| Formula | Symmetry | System | Theory | Remark | Result | measured |
|---|---|---|---|---|---|---|
| Si$_4$GeSn$_3$ | P2, #3 | - | r²SCAN | - | a-axis length 5.867 angstrom; cell length b 5.922 angstrom; lattice constant c 5.878 angstrom; interaxial angle β in the conventional cell 90.36 deg | - |
| Ti2TaAl5 | P4/mmm | neutral Ta vacancy, 32-atom cell | GGA-PBEsol | - | density of states within about 0.4 eV of the Fermi energy 0.595 states/eV per atom | - |
| BiLa$_4$Sb$_3$ | Pm-3m, #221 | neutral Bi on the Sb site, 32-atom supercell, referenced to the pure elements | GGA-PBE | - | defect formation enthalpy ΔH$_f$ 0.42 eV | - |
| In$_3$AlNSb$_3$ | R3m, #160 | C atom occupying a N lattice site, biaxially strained by +1.2% in the ordered crystal's own (0001) plane, 1 out of 4 | GGA-PBEsol | - | substitution energy 1.72 eV | - |
| Mo$_2$Fe(11-20) surface | P-3m1, #164 | 6.5 Å slab | GGA-PBEsol | - | workfunction 4.81 eV | - |
| RuNi6Al7 | P4/mmm | - | MS2 | - | density of states within about 0.4 eV of the Fermi energy 0.436 states/eV per atom | - |
| HgCdSTe(11-20) surface | P3m1, #156 | 8.7 Å slab | GGA-PBEsol | - | IP 5.40 eV | - |
| Pb2SSe | P4/nmm | (100) surface, 6.4 Å film | LDA | - | IP 4.90 eV | - |
| In$_2$PAs(11-20) surface | R3m, #160 | 8.6 Å slab | PBEsol+D3(BJ) | - | IP 5.10 eV | - |
| Ga5P2As3 | R3m | Sb substituting for As (site 2 of 3), 1 in 12 | GGA-PBE | doubtful: it includes the strain energy of another functional's geometry | substitution energy 0.66 eV | - |
| 6H-ZnS | - | - | r²SCAN | - | computed maximum gap around the Fermi energy 3.020 eV; computed energy separation between the highest filled and lowest empty states 3.020 eV | band gap = 3.84 eV (6H) |
| PtGe2 | - | (100) film, about 12 Å thick, with Al for the outermost Ge | GGA-PBE | - | workfunction 4.29 eV | - |